Simulation summary

Calculations on tetragonal CaCuO₂ (No. 123) ((100) in-plane biaxial strain of -4.5%, no out-of-plane cell relaxation) with GGA-PBE yield an average DOS within approximately ±0.2 eV of the Fermi level of 0.179 states/eV per atom, an average band velocity magnitude at EF of 6.557 10⁵ m/s, an energy relative to the unstrained structure of 46.29 meV per atom and a mean in-plane normal stress in the tension-positive convention of -15.32 GPa.